r2SCAN shifted to the HSE06 gap gives monoclinic SnSc2Ag2S6 (#12) a calculated E_onset − Eg of 0.26 eV, a direct optical absorption onset E_onset at 10 μm⁻¹ of 2.54 eV, a linear absorption coefficient (direct transitions, 589 nm) of 1.6 per μm and a limiting efficiency of a 0.5-micrometre-thick solar cell based on the direct absorption spectrum of 20.6 %. r2SCAN+rVV10 gives tetragonal Ag4I3Br (#121) a bandgap pressure coefficient αP of -10.5 meV/GPa, a calculated change in band gap per unit volumetric strain of 0.35 eV, a calculated slope of the minimum direct gap vs. ln(V/V0) of 0.35 eV and a bulk modulus of 33.1 GPa. r2SCAN gives orthorhombic ZnRu6Si5 (#71) an absorption cross section per unit volume of a small sphere in water from 400 to 700 nm of 9.9 μm²/μm³ and an absorption cross section per unit volume of a small sphere in water from 700 to 1350 nm of 13 μm²/μm³. r2SCAN gives tetragonal Al2USi (#123) a plasma frequency ωp of 4.80 eV, an RMS Fermi velocity of 5.54 ×10⁵ m/s, a ρλ of 13.2 ×10⁻¹⁶ Ω m², a lowest free-carrier plasma energy of 4.35 eV, a Drude plasma energy (maximum over directions) of 5.01 eV and a product of bulk resistivity and mean free path (ρ0λ) along the optimal axis of 12.6 ×10⁻¹⁶ Ω m². r2SCAN gives tetragonal Ru4YP2 (#136) a plasma frequency ωp of 2.76 eV, an RMS Fermi velocity of 2.40 ×10⁵ m/s, a ρλ of 17.2 ×10⁻¹⁶ Ω m², a lowest free-carrier plasma energy of 2.67 eV, a Drude plasma energy (maximum over directions) of 2.94 eV and a product of bulk resistivity and mean free path (ρ0λ) along the optimal axis of 15.6 ×10⁻¹⁶ Ω m². r2SCAN predicts that tetragonal ZnPd5Nb (#123) has a reflectance at 450 nm of 64 %, a reflectance at 550 nm of 63 %, a reflectance at 633 nm of 63 % and a reflectance at 650 nm of 62 %. r2SCAN gives tetragonal AuSrF4 (#140) a bulk-to-shear modulus ratio of 3.07, a longitudinal sound velocity vL of 3.97 km s⁻¹, a transverse sound velocity of 1.89 km s⁻¹, an average sound velocity of 2.13 km s⁻¹, a Debye temperature (ΘD) of 252 K and a minimum lattice contribution to the thermal conductivity of 0.68 W/m-K. r2SCAN predicts that tetragonal Au4AgCa2Ge3 (#115) has an avg. Bader charge (Ca) of 1.48 e, an avg. Bader charge (Ag) of -0.02 e, an avg. Bader charge (Au) of -0.81 e and an avg. Bader charge (Ge) of 0.10 e. r2SCAN predicts that tetragonal BiPd2LaAs (#129) has an abs(CQ) for Bi of 93.0 MHz, a maximum bismuth nuclear quadrupole resonance (NQR) frequency of 15.5 MHz, an electric field gradient Vzz at As of -8.71 ×10²¹ V/m², an electric field gradient asymmetry η at the arsenic nucleus of 0.00, an abs(CQ) for As of 65.5 MHz and a maximum arsenic nuclear quadrupole resonance (NQR) frequency of 32.8 MHz. r2SCAN shifted to the HSE06 gap gives monoclinic VTiMnSe4 (#8) a calculated E_onset − Eg of 0.16 eV, a direct optical absorption onset E_onset at 10 μm⁻¹ of 1.08 eV, a linear absorption coefficient (direct transitions, 589 nm) of 39 per μm and a limiting efficiency of a 0.5-micrometre-thick solar cell based on the direct absorption spectrum of 25.0 %. r2SCAN+rVV10 predicts that tetragonal SnLa5Se4 (#87) has a reflectance at 450 nm of 27 %, a reflectance at 550 nm of 29 %, a reflectance at 633 nm of 30 % and a reflectance at 650 nm of 30 %. r2SCAN gives orthorhombic PtRh3Cr4 (#51) a DOS at the Fermi level of 0.87 per eV per atom.